Relaxed structures from a DFT study of Cr at the Σ9 (114)[1-10] symmetric tilt grain boundary in bcc Mo

They can include metastable forms and reference structures, such as a clean host or a free molecule. Learned potentials proposed many of the starting structures, and made any amorphous part.

A periodic cell (1 Cr and 143 Mo atoms, net moment 3 μB), relaxed in r2SCAN with the first 20 atoms held:
144
Lattice="8.9117 0 0 0 9.4523 0 0 0 27.2938" pbc="T T T"
Mo 1.114 3.699 0.082
Mo 5.57 3.699 0.082
Mo 3.342 8.425 0.082
Mo 7.798 8.425 0.082
Mo 1.114 1.07 0.304
Mo 5.57 1.07 0.304
Mo 3.342 5.796 0.304
Mo 7.798 5.796 0.304
Mo 3.342 3.192 1.466
Mo 7.798 3.192 1.466
Mo 1.114 7.918 1.466
Mo 5.57 7.918 1.466
Mo 3.342 0.528 25.355
Mo 7.798 0.528 25.355
Mo 1.114 5.255 25.355
Mo 5.57 5.255 25.355
Mo 3.342 3.078 26.033
Mo 7.798 3.078 26.033
Mo 1.114 7.804 26.033
Mo 5.57 7.804 26.033
Mo 3.342 0.625 2.089
Mo 7.798 0.624 2.09
Mo 1.114 5.35 2.089
Mo 5.57 5.351 2.089
Mo 1.115 2.661 2.863
Mo 5.571 2.66 2.862
Mo 3.343 7.387 2.861
Mo 7.799 7.386 2.861
Mo 1.115 0.06 3.557
Mo 5.571 0.06 3.558
Mo 3.343 4.786 3.558
Mo 7.798 4.786 3.558
Mo 3.342 2.129 4.35
Mo 7.798 2.129 4.351
Mo 1.114 6.855 4.351
Mo 5.571 6.855 4.35
Mo 1.115 4.253 5.05
Mo 5.571 4.253 5.05
Mo 3.343 8.979 5.051
Mo 7.799 8.98 5.051
Mo 1.115 1.621 5.816
Mo 5.571 1.622 5.815
Mo 3.343 6.349 5.814
Mo 7.798 6.349 5.814
Mo 3.342 3.732 6.528
Mo 7.799 3.732 6.528
Mo 1.114 8.459 6.528
Mo 5.57 8.459 6.529
Mo 3.342 1.087 7.322
Mo 7.797 1.087 7.322
Mo 1.114 5.813 7.323
Mo 5.57 5.814 7.322
Mo 1.113 3.199 8.026
Mo 5.569 3.2 8.027
Mo 3.34 7.928 8.027
Mo 7.798 7.927 8.027
Mo 1.113 0.574 8.785
Mo 5.569 0.573 8.782
Mo 3.34 5.3 8.779
Mo 7.798 5.3 8.779
Mo 3.342 2.694 9.499
Mo 7.797 2.694 9.499
Mo 1.114 7.418 9.495
Mo 5.57 7.418 9.502
Mo 3.343 0.03 10.287
Mo 7.796 0.03 10.288
Mo 1.114 4.759 10.288
Mo 5.57 4.76 10.292
Mo 5.571 2.149 10.992
Mo 1.114 2.156 11.005
Mo 3.341 6.885 10.994
Mo 7.8 6.885 10.994
Mo 3.365 4.193 11.694
Mo 7.774 4.193 11.694
Mo 1.115 8.906 11.713
Mo 5.57 8.916 11.715
Mo 3.343 1.63 12.385
Mo 7.799 1.63 12.385
Mo 1.115 6.351 12.381
Mo 5.57 6.368 12.389
Mo 1.116 0.949 13.735
Mo 5.571 1.012 13.729
Cr 1.113 3.675 13.735
Mo 3.34 5.739 13.741
Mo 7.803 5.739 13.741
Mo 5.567 3.64 13.881
Mo 3.337 8.367 13.9
Mo 7.795 8.367 13.902
Mo 3.337 1.558 15.106
Mo 7.801 1.557 15.106
Mo 1.114 6.272 15.13
Mo 5.569 6.287 15.104
Mo 1.112 8.829 15.748
Mo 5.568 8.841 15.743
Mo 3.362 4.122 15.779
Mo 7.775 4.122 15.779
Mo 1.113 2.087 16.49
Mo 5.568 2.066 16.503
Mo 3.34 6.798 16.516
Mo 7.796 6.798 16.515
Mo 1.112 4.674 17.216
Mo 5.569 4.67 17.198
Mo 3.341 9.4 17.2
Mo 7.796 9.399 17.2
Mo 3.343 2.606 18
Mo 7.795 2.606 18
Mo 1.113 7.332 18.005
Mo 5.569 7.33 17.996
Mo 1.113 0.483 18.697
Mo 5.569 0.479 18.701
Mo 3.339 5.208 18.714
Mo 7.799 5.209 18.714
Mo 1.113 3.102 19.465
Mo 5.57 3.104 19.462
Mo 3.339 7.834 19.467
Mo 7.799 7.833 19.467
Mo 3.342 0.993 20.174
Mo 7.796 0.993 20.175
Mo 1.113 5.72 20.177
Mo 5.569 5.72 20.173
Mo 3.341 3.637 20.974
Mo 7.798 3.637 20.974
Mo 1.114 8.363 20.972
Mo 5.57 8.364 20.971
Mo 1.114 1.522 21.677
Mo 5.569 1.523 21.678
Mo 3.343 6.251 21.682
Mo 7.796 6.251 21.682
Mo 1.114 4.146 22.432
Mo 5.569 4.145 22.432
Mo 3.342 8.873 22.431
Mo 7.798 8.873 22.431
Mo 3.341 2.023 23.148
Mo 7.798 2.024 23.148
Mo 1.114 6.75 23.148
Mo 5.57 6.751 23.148
Mo 3.343 4.684 23.939
Mo 7.798 4.684 23.939
Mo 1.115 9.41 23.939
Mo 5.57 9.409 23.937
Mo 1.115 2.559 24.648
Mo 5.571 2.558 24.649
Mo 3.343 7.285 24.65
Mo 7.799 7.285 24.65

A slab (1 Cr and 143 Mo atoms, net moment 3.5 μB), relaxed in r2SCAN with the first 20 atoms held:
144
Lattice="8.9117 0 0 0 9.4523 0 0 0 38.85" pbc="T T F"
Mo 3.34 0.533 18.124
Mo 7.796 0.533 18.124
Mo 1.112 5.259 18.124
Mo 5.568 5.259 18.124
Mo 3.34 3.082 18.81
Mo 7.796 3.082 18.81
Mo 1.112 7.808 18.81
Mo 5.568 7.808 18.81
Mo 1.112 3.729 20.151
Mo 5.568 3.729 20.151
Mo 3.34 8.455 20.151
Mo 7.796 8.455 20.151
Mo 1.112 1.107 20.379
Mo 5.568 1.107 20.379
Mo 3.34 5.833 20.379
Mo 7.796 5.833 20.379
Mo 3.34 3.213 21.536
Mo 7.796 3.213 21.536
Mo 1.112 7.939 21.536
Mo 5.568 7.939 21.536
Cr 1.111 0.945 6.406
Mo 5.566 1.08 6.488
Mo 3.344 5.791 6.505
Mo 7.79 5.788 6.504
Mo 5.566 3.531 7.132
Mo 3.306 8.268 7.149
Mo 7.826 8.268 7.149
Mo 1.11 3.59 7.17
Mo 3.397 1.505 7.783
Mo 7.736 1.505 7.784
Mo 1.11 6.213 7.762
Mo 5.566 6.247 7.761
Mo 3.338 4.154 8.457
Mo 7.796 4.155 8.457
Mo 1.111 8.817 8.505
Mo 5.566 8.856 8.455
Mo 1.111 2.074 9.219
Mo 5.567 2.077 9.283
Mo 3.346 6.803 9.294
Mo 7.788 6.803 9.293
Mo 1.111 4.695 10.012
Mo 5.565 4.684 10.003
Mo 3.342 9.421 10.007
Mo 7.79 9.422 10.007
Mo 1.11 7.304 10.747
Mo 3.329 2.577 10.755
Mo 7.804 2.578 10.755
Mo 5.567 7.3 10.754
Mo 1.111 0.465 11.472
Mo 5.567 0.463 11.473
Mo 3.336 5.188 11.476
Mo 7.798 5.188 11.476
Mo 1.111 3.086 12.229
Mo 5.567 3.092 12.24
Mo 3.336 7.824 12.248
Mo 7.797 7.824 12.248
Mo 3.339 0.996 12.962
Mo 7.795 0.997 12.962
Mo 1.111 5.719 12.97
Mo 5.567 5.724 12.961
Mo 3.341 3.632 13.729
Mo 7.794 3.632 13.73
Mo 1.111 8.356 13.721
Mo 5.567 8.361 13.728
Mo 1.112 1.52 14.448
Mo 5.567 1.518 14.449
Mo 3.34 6.246 14.449
Mo 7.794 6.245 14.449
Mo 1.112 4.143 15.197
Mo 5.568 4.143 15.2
Mo 3.339 8.87 15.206
Mo 7.797 8.87 15.206
Mo 3.34 2.024 15.925
Mo 7.797 2.023 15.925
Mo 1.112 6.748 15.93
Mo 5.568 6.747 15.928
Mo 3.34 4.678 16.706
Mo 7.798 4.678 16.706
Mo 1.113 9.405 16.701
Mo 5.569 9.405 16.703
Mo 1.113 2.557 17.426
Mo 5.569 2.558 17.424
Mo 3.341 7.284 17.423
Mo 7.798 7.284 17.423
Mo 3.34 0.647 22.167
Mo 7.796 0.647 22.167
Mo 1.112 5.373 22.167
Mo 5.568 5.373 22.167
Mo 1.113 2.684 22.932
Mo 5.569 2.684 22.932
Mo 3.341 7.41 22.931
Mo 7.797 7.41 22.931
Mo 1.113 0.084 23.63
Mo 5.569 0.084 23.63
Mo 3.341 4.81 23.63
Mo 7.797 4.81 23.63
Mo 3.34 2.155 24.424
Mo 7.795 2.155 24.424
Mo 1.112 6.881 24.423
Mo 5.567 6.881 24.423
Mo 1.112 4.279 25.135
Mo 5.568 4.279 25.135
Mo 3.34 9.005 25.135
Mo 7.796 9.005 25.135
Mo 1.111 1.647 25.885
Mo 5.567 1.647 25.885
Mo 3.339 6.373 25.885
Mo 7.795 6.373 25.885
Mo 3.34 3.757 26.596
Mo 7.796 3.757 26.596
Mo 1.112 8.483 26.596
Mo 5.568 8.483 26.596
Mo 3.339 1.114 27.388
Mo 7.795 1.114 27.388
Mo 1.111 5.841 27.388
Mo 5.567 5.841 27.388
Mo 1.111 3.231 28.105
Mo 5.567 3.231 28.105
Mo 3.339 7.957 28.105
Mo 7.795 7.957 28.105
Mo 1.11 0.618 28.847
Mo 5.566 0.618 28.847
Mo 3.338 5.344 28.847
Mo 7.794 5.344 28.847
Mo 3.339 2.737 29.562
Mo 7.795 2.737 29.561
Mo 1.111 7.463 29.561
Mo 5.567 7.463 29.561
Mo 3.339 0.071 30.401
Mo 7.795 0.071 30.401
Mo 1.111 4.797 30.401
Mo 5.567 4.797 30.401
Mo 1.111 2.156 31.094
Mo 5.567 2.156 31.094
Mo 3.339 6.882 31.094
Mo 7.795 6.883 31.094
Mo 3.338 4.174 31.713
Mo 7.794 4.173 31.713
Mo 1.11 8.9 31.713
Mo 5.566 8.9 31.713
Mo 3.339 1.715 32.356
Mo 7.795 1.715 32.356
Mo 1.111 6.442 32.356
Mo 5.567 6.442 32.356

A slab (1 Cr and 143 Mo atoms), relaxed in r2SCAN with the first 20 atoms held:
144
Lattice="8.9117 0 0 0 9.4523 0 0 0 38.85" pbc="T T F"
Mo 3.34 0.533 18.124
Mo 7.796 0.533 18.124
Mo 1.112 5.259 18.124
Mo 5.568 5.259 18.124
Mo 3.34 3.082 18.81
Mo 7.796 3.082 18.81
Mo 1.112 7.808 18.81
Mo 5.568 7.808 18.81
Mo 1.112 3.729 20.151
Mo 5.568 3.729 20.151
Mo 3.34 8.455 20.151
Mo 7.796 8.455 20.151
Mo 1.112 1.107 20.379
Mo 5.568 1.107 20.379
Mo 3.34 5.833 20.379
Mo 7.796 5.833 20.379
Mo 3.34 3.213 21.536
Mo 7.796 3.213 21.536
Mo 1.112 7.939 21.536
Mo 5.568 7.939 21.536
Mo 1.112 1.05 6.496
Mo 5.568 1.05 6.496
Mo 3.34 5.776 6.496
Mo 7.795 5.776 6.497
Mo 1.11 3.508 7.136
Mo 5.566 3.508 7.136
Mo 3.338 8.234 7.136
Mo 7.794 8.234 7.136
Mo 3.338 1.495 7.759
Mo 7.794 1.495 7.759
Mo 1.11 6.222 7.759
Mo 5.566 6.222 7.759
Mo 3.339 4.136 8.453
Mo 7.795 4.136 8.454
Mo 1.111 8.862 8.454
Mo 5.567 8.862 8.454
Mo 1.111 2.075 9.287
Mo 5.567 2.075 9.287
Mo 3.339 6.801 9.287
Mo 7.795 6.801 9.287
Mo 1.11 4.682 10.005
Mo 5.566 4.682 10.005
Mo 3.338 9.409 10.005
Mo 7.794 9.409 10.005
Mo 3.339 2.569 10.749
Mo 7.795 2.569 10.749
Mo 1.111 7.296 10.749
Mo 5.567 7.296 10.749
Mo 1.111 0.455 11.473
Mo 5.567 0.455 11.473
Mo 3.339 5.181 11.473
Mo 7.795 5.181 11.473
Mo 1.111 3.089 12.247
Mo 5.567 3.089 12.247
Mo 3.339 7.815 12.248
Mo 7.795 7.815 12.248
Mo 3.339 0.99 12.961
Mo 7.795 0.99 12.961
Mo 1.111 5.716 12.961
Mo 5.567 5.716 12.961
Mo 3.339 3.628 13.724
Mo 7.795 3.628 13.724
Mo 1.111 8.354 13.724
Mo 5.567 8.354 13.724
Mo 1.112 1.516 14.447
Mo 5.567 1.516 14.447
Mo 3.34 6.243 14.447
Mo 7.795 6.243 14.447
Mo 1.112 4.141 15.204
Mo 5.568 4.141 15.204
Mo 3.34 8.867 15.204
Mo 7.796 8.867 15.204
Mo 3.341 2.019 15.926
Mo 7.796 2.019 15.926
Mo 1.113 6.745 15.926
Mo 5.569 6.745 15.926
Mo 3.341 4.676 16.703
Mo 7.797 4.676 16.703
Mo 1.113 9.402 16.703
Mo 5.569 9.402 16.703
Mo 1.113 2.556 17.424
Mo 5.569 2.556 17.424
Mo 3.341 7.283 17.424
Mo 7.797 7.282 17.424
Mo 3.34 0.648 22.166
Mo 7.796 0.648 22.167
Mo 1.111 5.373 22.168
Mo 5.569 5.373 22.168
Mo 1.113 2.684 22.931
Mo 5.569 2.684 22.931
Mo 3.341 7.41 22.932
Mo 7.797 7.41 22.932
Mo 1.113 0.084 23.629
Mo 5.568 0.084 23.629
Mo 3.341 4.81 23.63
Mo 7.796 4.808 23.634
Mo 3.339 2.155 24.424
Mo 7.795 2.153 24.425
Mo 1.112 6.881 24.422
Mo 5.567 6.881 24.422
Mo 1.111 4.277 25.137
Mo 5.567 4.277 25.136
Mo 3.339 9.005 25.134
Mo 7.795 9.005 25.133
Mo 1.108 1.648 25.885
Mo 5.57 1.648 25.885
Mo 3.339 6.371 25.883
Mo 7.795 6.372 25.885
Mo 7.795 3.748 26.61
Mo 3.339 3.754 26.593
Mo 1.109 8.484 26.593
Mo 5.569 8.484 26.592
Mo 3.339 1.116 27.385
Mo 7.795 1.128 27.401
Mo 1.108 5.836 27.382
Mo 5.569 5.836 27.382
Mo 1.086 3.223 28.111
Mo 5.591 3.223 28.11
Mo 3.338 7.96 28.101
Mo 7.794 7.956 28.095
Mo 1.096 0.628 28.841
Mo 5.58 0.628 28.841
Mo 3.337 5.338 28.838
Mo 7.793 5.313 28.84
Mo 3.339 2.733 29.547
Cr 7.795 2.755 29.543
Mo 1.108 7.459 29.55
Mo 5.57 7.459 29.549
Mo 3.339 0.068 30.397
Mo 7.794 0.089 30.372
Mo 1.104 4.783 30.376
Mo 5.573 4.783 30.376
Mo 1.097 2.156 31.058
Mo 5.58 2.156 31.058
Mo 3.339 6.873 31.082
Mo 7.795 6.878 31.075
Mo 7.793 4.13 31.638
Mo 3.338 4.16 31.695
Mo 1.106 8.89 31.694
Mo 5.569 8.89 31.694
Mo 3.339 1.719 32.337
Mo 7.794 1.721 32.303
Mo 1.102 6.433 32.337
Mo 5.575 6.433 32.337

A slab (1 Cr and 143 Mo atoms, net moment 3.8 μB), relaxed in r2SCAN with the first 20 atoms held:
144
Lattice="8.9117 0 0 0 9.4523 0 0 0 38.85" pbc="T T F"
Mo 3.34 0.533 18.124
Mo 7.796 0.533 18.124
Mo 1.112 5.259 18.124
Mo 5.568 5.259 18.124
Mo 3.34 3.082 18.81
Mo 7.796 3.082 18.81
Mo 1.112 7.808 18.81
Mo 5.568 7.808 18.81
Mo 1.112 3.729 20.151
Mo 5.568 3.729 20.151
Mo 3.34 8.455 20.151
Mo 7.796 8.455 20.151
Mo 1.112 1.107 20.379
Mo 5.568 1.107 20.379
Mo 3.34 5.833 20.379
Mo 7.796 5.833 20.379
Mo 3.34 3.213 21.536
Mo 7.796 3.213 21.536
Mo 1.112 7.939 21.536
Mo 5.568 7.939 21.536
Mo 1.112 1.049 6.497
Mo 5.568 1.048 6.497
Mo 3.34 5.775 6.496
Mo 7.795 5.775 6.497
Mo 1.11 3.507 7.136
Mo 5.566 3.507 7.136
Mo 3.338 8.233 7.136
Mo 7.794 8.234 7.136
Mo 3.338 1.495 7.759
Mo 7.794 1.495 7.759
Mo 1.11 6.221 7.759
Mo 5.566 6.221 7.759
Mo 3.339 4.135 8.453
Mo 7.795 4.135 8.454
Mo 1.111 8.861 8.454
Mo 5.567 8.861 8.454
Mo 1.111 2.074 9.286
Mo 5.567 2.074 9.287
Mo 3.339 6.8 9.287
Mo 7.795 6.8 9.287
Mo 1.11 4.682 10.005
Mo 5.566 4.682 10.005
Mo 3.338 9.408 10.005
Mo 7.794 9.408 10.005
Mo 3.339 2.569 10.749
Mo 7.795 2.569 10.749
Mo 1.111 7.295 10.749
Mo 5.567 7.295 10.749
Mo 1.111 0.454 11.473
Mo 5.567 0.454 11.473
Mo 3.339 5.18 11.473
Mo 7.795 5.18 11.473
Mo 1.111 3.088 12.248
Mo 5.567 3.088 12.247
Mo 3.34 7.814 12.248
Mo 7.795 7.814 12.248
Mo 3.339 0.989 12.961
Mo 7.795 0.989 12.961
Mo 1.111 5.715 12.961
Mo 5.567 5.715 12.961
Mo 3.339 3.627 13.724
Mo 7.795 3.627 13.724
Mo 1.111 8.353 13.724
Mo 5.567 8.353 13.724
Mo 1.112 1.516 14.447
Mo 5.568 1.516 14.447
Mo 3.34 6.242 14.447
Mo 7.795 6.242 14.448
Mo 1.112 4.14 15.204
Mo 5.568 4.14 15.204
Mo 3.34 8.866 15.204
Mo 7.796 8.866 15.204
Mo 3.341 2.018 15.926
Mo 7.796 2.018 15.926
Mo 1.113 6.745 15.926
Mo 5.569 6.745 15.926
Mo 3.341 4.675 16.703
Mo 7.797 4.675 16.703
Mo 1.113 9.401 16.703
Mo 5.569 9.401 16.703
Mo 1.113 2.556 17.424
Mo 5.569 2.556 17.424
Mo 3.341 7.282 17.424
Mo 7.797 7.282 17.425
Mo 3.34 0.647 22.167
Mo 7.796 0.65 22.162
Mo 1.113 5.374 22.166
Mo 5.567 5.374 22.166
Mo 1.113 2.685 22.931
Mo 5.569 2.685 22.931
Mo 3.341 7.409 22.936
Mo 7.796 7.411 22.939
Mo 1.113 0.087 23.626
Mo 5.567 0.087 23.627
Mo 3.34 4.809 23.632
Mo 7.796 4.81 23.629
Mo 3.339 2.157 24.422
Mo 7.795 2.157 24.428
Mo 1.113 6.881 24.421
Mo 5.566 6.882 24.421
Mo 1.11 4.281 25.133
Mo 5.569 4.281 25.133
Mo 3.339 9.007 25.135
Mo 7.795 9.005 25.126
Mo 1.111 1.652 25.887
Mo 5.567 1.652 25.887
Mo 3.339 6.374 25.895
Mo 7.795 6.371 25.9
Mo 3.339 3.759 26.609
Mo 7.794 3.761 26.596
Mo 1.109 8.487 26.589
Mo 5.568 8.487 26.59
Mo 3.338 1.117 27.382
Mo 7.794 1.122 27.388
Mo 1.109 5.839 27.385
Mo 5.568 5.84 27.385
Mo 1.108 3.235 28.106
Mo 5.568 3.236 28.106
Mo 7.794 7.949 28.088
Mo 3.338 7.956 28.109
Mo 1.118 0.622 28.847
Mo 5.556 0.622 28.846
Mo 3.337 5.343 28.859
Mo 7.793 5.321 28.886
Mo 3.338 2.732 29.58
Mo 7.794 2.733 29.571
Mo 1.112 7.458 29.552
Mo 5.564 7.458 29.552
Mo 7.794 0.049 30.345
Mo 3.337 0.081 30.397
Mo 1.135 4.825 30.386
Mo 5.541 4.825 30.387
Mo 1.059 2.149 31.087
Mo 5.616 2.148 31.087
Mo 3.338 6.897 31.11
Mo 7.794 6.909 31.081
Mo 3.338 4.141 31.698
Mo 1.103 8.934 31.722
Mo 5.571 8.935 31.721
Cr 7.793 4.199 31.864
Mo 7.794 1.397 32.345
Mo 3.338 1.685 32.343
Mo 1.091 6.446 32.34
Mo 5.585 6.447 32.34

A slab (1 Cr and 144 Mo atoms, net moment 3.5 μB), relaxed in r2SCAN with the first 20 atoms held:
145
Lattice="8.9117 0 0 0 9.4523 0 0 0 38.85" pbc="T T F"
Mo 3.34 0.533 18.124
Mo 7.796 0.533 18.124
Mo 1.112 5.259 18.124
Mo 5.568 5.259 18.124
Mo 3.34 3.082 18.81
Mo 7.796 3.082 18.81
Mo 1.112 7.808 18.81
Mo 5.568 7.808 18.81
Mo 1.112 3.729 20.151
Mo 5.568 3.729 20.151
Mo 3.34 8.455 20.151
Mo 7.796 8.455 20.151
Mo 1.112 1.107 20.379
Mo 5.568 1.107 20.379
Mo 3.34 5.833 20.379
Mo 7.796 5.833 20.379
Mo 3.34 3.213 21.536
Mo 7.796 3.213 21.536
Mo 1.112 7.939 21.536
Mo 5.568 7.939 21.536
Cr 3.34 3.04 5.61
Mo 1.121 1.122 6.478
Mo 5.555 1.121 6.478
Mo 3.338 5.705 6.483
Mo 7.794 5.698 6.5
Mo 1.104 3.55 7.09
Mo 5.572 3.551 7.088
Mo 7.793 8.249 7.141
Mo 3.337 8.244 7.15
Mo 7.794 1.508 7.746
Mo 3.338 1.472 7.779
Mo 1.104 6.214 7.765
Mo 5.57 6.213 7.765
Mo 1.101 8.852 8.45
Mo 3.338 4.146 8.464
Mo 7.794 4.148 8.48
Mo 5.576 8.852 8.45
Mo 1.107 2.072 9.294
Mo 5.57 2.072 9.294
Mo 3.338 6.804 9.265
Mo 7.794 6.802 9.275
Mo 1.105 4.682 10.002
Mo 5.57 4.681 10.002
Mo 3.338 9.406 10.015
Mo 7.793 9.407 9.998
Mo 7.794 2.566 10.747
Mo 1.109 7.301 10.743
Mo 5.569 7.301 10.742
Mo 3.338 2.569 10.752
Mo 1.11 0.455 11.467
Mo 5.568 0.456 11.468
Mo 3.339 5.183 11.475
Mo 7.795 5.185 11.482
Mo 3.339 7.816 12.24
Mo 7.795 7.817 12.242
Mo 1.112 3.089 12.251
Mo 5.566 3.089 12.251
Mo 3.338 0.993 12.962
Mo 7.794 0.992 12.958
Mo 1.111 5.715 12.96
Mo 5.567 5.715 12.96
Mo 3.339 3.628 13.727
Mo 7.795 3.627 13.726
Mo 1.112 8.354 13.723
Mo 5.567 8.354 13.723
Mo 1.112 1.516 14.444
Mo 5.567 1.516 14.444
Mo 3.339 6.244 14.449
Mo 7.795 6.244 14.451
Mo 1.112 4.143 15.205
Mo 5.569 4.143 15.204
Mo 3.34 8.866 15.204
Mo 7.796 8.867 15.203
Mo 3.341 2.019 15.927
Mo 7.796 2.019 15.926
Mo 1.112 6.747 15.925
Mo 5.569 6.746 15.925
Mo 3.341 4.677 16.701
Mo 7.797 4.677 16.702
Mo 1.113 9.402 16.704
Mo 5.569 9.402 16.704
Mo 1.113 2.557 17.423
Mo 5.569 2.557 17.423
Mo 3.341 7.282 17.425
Mo 7.797 7.282 17.426
Mo 3.34 0.647 22.167
Mo 7.796 0.647 22.167
Mo 1.112 5.373 22.167
Mo 5.568 5.373 22.167
Mo 1.113 2.684 22.931
Mo 5.569 2.684 22.931
Mo 3.341 7.41 22.932
Mo 7.797 7.41 22.932
Mo 1.112 0.083 23.63
Mo 5.568 0.083 23.63
Mo 3.34 4.809 23.63
Mo 7.796 4.809 23.63
Mo 3.339 2.154 24.423
Mo 7.795 2.154 24.423
Mo 1.111 6.881 24.423
Mo 5.567 6.881 24.423
Mo 1.111 4.278 25.135
Mo 5.567 4.278 25.135
Mo 3.339 9.004 25.135
Mo 7.795 9.004 25.135
Mo 1.111 1.646 25.885
Mo 5.567 1.646 25.885
Mo 3.339 6.372 25.885
Mo 7.794 6.372 25.885
Mo 3.339 3.756 26.596
Mo 7.795 3.756 26.596
Mo 1.111 8.482 26.596
Mo 5.567 8.482 26.596
Mo 3.338 1.113 27.388
Mo 7.794 1.113 27.388
Mo 1.11 5.839 27.388
Mo 5.566 5.839 27.388
Mo 1.11 3.229 28.105
Mo 5.566 3.229 28.105
Mo 3.338 7.955 28.105
Mo 7.794 7.955 28.105
Mo 1.109 0.617 28.847
Mo 5.565 0.617 28.847
Mo 3.337 5.343 28.847
Mo 7.793 5.343 28.847
Mo 3.338 2.735 29.562
Mo 7.794 2.735 29.562
Mo 1.11 7.461 29.562
Mo 5.566 7.461 29.562
Mo 3.338 0.069 30.401
Mo 7.794 0.069 30.402
Mo 1.11 4.795 30.402
Mo 5.566 4.795 30.402
Mo 1.11 2.154 31.094
Mo 5.566 2.154 31.094
Mo 3.338 6.881 31.094
Mo 7.794 6.881 31.094
Mo 3.337 4.172 31.713
Mo 7.793 4.172 31.713
Mo 1.109 8.898 31.713
Mo 5.565 8.898 31.713
Mo 3.338 1.713 32.356
Mo 7.794 1.714 32.356
Mo 1.11 6.44 32.356
Mo 5.566 6.44 32.356
